Calculated properties

orthorhombic LiZnPO<sub>4</sub>·H<sub>2</sub>O (010) surface in Pna2<sub>1</sub>; r2SCAN+rVV10; γ<sub>surf</sub>: 0.6 J m-2
YHf2N3 in P-3m1, compare: mixture; PBEsol; volume V from the PBE functional revised for solids (PBEsol): 12.19 Å³ per atom; PBEsol formation energy: -1.909 eV per atom
MgAl2Ge2 in P-3m1; r2SCAN; ΔH<sub>f</sub>: -0.1 eV per atom
tetragonal Ga<sub>4</sub>ZnMn<sub>5</sub> in P4/mmm; r2SCAN (remark: the magnetic order is undecided); maximum local magnetic moment: 3.52 μ_B; saturation magnetization: 0.29 T; absolute DOS spin polarization at E<sub>F</sub>: 17 %; energy advantage of parallel spin alignment over the best alternative arrangement: -55 meV per magnetic atom